When Mg₅Ti₂Nb₂C₃O₆ in #194 is calculated with r2SCAN meta-GGA, the modulus of elasticity in shear is 142 GPa and the E is 346 GPa.
We ran r2SCAN meta-GGA on Sc₁₃Ru₇IrPt₆Si(1-10) surface in #1 and found that its γ_surf is 2.02 J m-2.
When Sr3PI3 in I4132 is calculated with HSE06 hybrid DFT, the magnetization M is 0.00 μB per atom.
When Sr₁₀Ca₂Ga₄Al₁₀O₃₂Te in #82 is calculated with r2SCAN meta-GGA, the r2SCAN high-frequency relative permittivity is 2.97.
We ran r2SCAN meta-GGA on BaYZr₃Os₂SnS in #129 (remark: the magnetic order is undecided) and found that its magnetization M is 0.03 μB per atom.
When LiSr₂Co₈Al₆Si₂ in #123 is calculated with r2SCAN meta-GGA, the density is 4.95 g cm⁻³, the signed distance to the hull of all other phases (positive above) is 33 meV atom⁻¹, the cohesive energy is 4.33 eV atom⁻¹ and the DOS at the Fermi level is 0.26 per eV per atom.
We ran r2SCAN meta-GGA on ScTi3Ru6Si2 in Immm and found that its density is 8.46 g cm⁻³, its signed distance to the hull of all other phases (positive above) is 54 meV atom⁻¹, its cohesive energy is 6.27 eV atom⁻¹ and its DOS at the Fermi level is 0.41 per eV per atom.
We ran r2SCAN meta-GGA on BiP₇ in #198 and found that its magnetization M is 0.00 μB per atom.